When LaSiAsO6 (P312, No. 149) is calculated with r²SCAN, the mass density is 5.34 g cm⁻³, the energy relative to competing phases is 97 meV/atom and the cohesive energy (E_coh) is 5.82 eV atom⁻¹.
We ran r²SCAN on TiNi6Si (P4/mmm) and found that its mass density is 8.16 g cm⁻³, its cohesive energy (E_coh) is 5.10 eV atom⁻¹ and its electronic density of states at the Fermi level N(EF) is 0.312 per eV per atom.
When Al4Cu3BiO12 (Im-3, No. 204) is calculated with HSE, the calculated minimum vertical gap between the valence and conduction bands is 2.59 eV.
When CrHgO4 (Pmn21, No. 31) is calculated with HSE, the calculated minimum vertical gap between the valence and conduction bands is 3.58 eV.